First-principles data

| Crystal | System | Theory | Remark | Shift of the onset of the O K-edge absorption (relative to the same atom without the defect) [eV] | Shift of the centroid of the O K-edge absorption (relative to the same atom without the defect) [eV] |
|---|---|---|---|---|---|
| In-Ga-Zn oxide (amorphous, 1:4:1 metal atomic ratio) | O atom (of a hydroxyl; neighbours Ga at 1.93 Å (which has 4 O), In at 2.21 Å (5 O); H at 0.974 Å; 0.97 Å from the defect) at interstitial H (charge +1; as a hydroxyl; nearest metals Ga at 2.4 Å, Ga at 2.6 Å, In at 2.6 Å, Zn at 2.8 Å and In at 3.3 Å) | LAK with a full core hole on r²SCAN geometries | such values missed their lab check; a learned potential made the glass; includes a lasting rearrangement of the glass | 1.98 | 0.88 |